Computed values

Crystal, Symmetry, Case, Functional, Density of states within about 0.4 eV of the Fermi energy [states/eV per atom]
V2Hf3Ge3, P63/mcm, "Mo substitutional on Hf (Mo_{Hf}), 1 of 12 replaced", vdW-DF2, 0.651
AgInGa2, P4/mmm, "Li substituting for Ag, 1 in 8", HSE06, 0.330
Nb3Ti4, P21/m, "neutral Ti vacancy (V_{Ti}) (site 1 of 4), 28 atoms per supercell", PBEsol, 1.460
CoRhW2, I4/mmm, "vanadium substitutional on W, 1 of 16 replaced", SOGGA, 0.648
Y2RuNi3P4, P-4m2, "Sb substituting for P (site 2 of 3), 1 in 16", vdW-DF-cx, 0.461
Ga4ZrSc, Imm2, "Ta substitutional on Sc (Ta_{Sc}), Ta doping level: 12.5%", HSE06, 0.282
Ru4BeSn7, Cm, close pair, TM, 0.594
VW7, P4/mmm, -, optB88-vdW, 0.440
Hf5Fe2Au, I4/mcm, -, GAM, 0.936
SnIn8Ca2, Cmmm, -, r2SCAN+SOC, 0.459
A15 Nb3Si, Pm-3n, "Ru substituting for Nb, 1 in 24", PBEsol, 0.944
PdPt2Si4, R-3m, "Au substitutional on Pt (Au_{Pt}), 1 of 8 replaced", r2SCAN+SOC, 0.286
ordered Cd0.5Zn0.5SnSb2, Ama2, -, PBEsol, 0.180
NbGe2, P3212, "Cd substitutional on Ge (Cd_{Ge}), 1 of 18 replaced", r2SCAN, 0.326
Bi3La7N2, I4/mmm, "neutral Bi vacancy (V_{Bi}) (12-fold site), 24 atoms per supercell", r2SCAN+SOC, 0.862
TaMoS2Te2, -, "W substituting for Ta in a sheet, 1 in 6", rev-vdW-DF2, 0.545